First-principles data

1. Fe6Ga3AlV2 (space group Immm): PBEsol average distance from V to its 8 nearest neighbors 2.444 angstrom
2. Co2WVZr2Si4 (space group C222, #21): r²SCAN average distance from V to its 8 nearest neighbors 2.516 angstrom
3. Ta6VCr2Co3 (space group Immm): r²SCAN (remark: doubtful) average distance from V to its 8 nearest neighbors 2.682 angstrom
4. VCr2Co6Al3 (space group Immm): r²SCAN average distance from V to its 8 nearest neighbors 2.436 angstrom